Q: What does PBEsol+SOC give for Mn1 Tl12 [#204]?
A: The net magnetic moment is 0.30 μB/atom.